DFT results

Formula; Symmetry; Case; Functional; Remark; Surface energy [J/m2]
monoclinic magnesium silver indium selenide Mg2AgInSe4(010) surface; Cm; 10.6 Å film; HSE06 hybrid DFT; -; 0.36
orthorhombic Ti3Pt3Ge2Si(100) surface; Imm2; 4.2 Å film; HSE06 hybrid DFT; doubtful: it includes the strain energy of another functional's geometry; 2.07
orthorhombic Al5NP3As(100) surface; Imm2; 3.8 Å film; rMS-RPBEl; -; 0.64
tetragonal Y3Zn2Ga intermetallic; P4/mmm; (110) face, 9.9 Å film; r2SCAN meta-GGA; -; 1.16
tetragonal Cs2OsO2Cl4(100) surface; I4/mmm; 7.2 Å film; DFT (PBEsol); -; 0.09
trigonal AuAg2In intermetallic; P-3m1; (11-20) face, 9.1 Å film; HSE06 hybrid DFT; doubtful: it includes the strain energy of another functional's geometry; 0.59
In2PAs; Pca21; (100) surface, 10.9 Å film; DFT (PBEsol); -; 0.52
HfNiAuAl; P-3m1; (10-10) surface, 11.0 Å film; r²SCAN+rVV10; -; 2.54